First-principles data

Q: What does r2SCAN+rVV10 give for RbBaAsS4 (P21/m)?
A: The Rb-site V_zz is -2.63 ×10²¹ V/m², the Rb quadrupolar asymmetry parameter η_Q is 0.56, the Rb quadrupolar coupling magnitude is 8.49 MHz, the position of the highest-frequency peak in the rubidium NQR spectrum is 4.46 MHz, the Ba-site V_zz is -7.53 ×10²¹ V/m² and the Ba quadrupolar asymmetry parameter η_Q is 0.02.

Task: estimate the r²SCAN result for YHfCoAs2 (P63mc).
Answer: Co-site V_zz 0.81 ×10²¹ V/m², Co quadrupolar asymmetry parameter η_Q 0.00, Co quadrupolar coupling magnitude 8.18 MHz and position of the highest-frequency peak in the cobalt NQR spectrum 1.75 MHz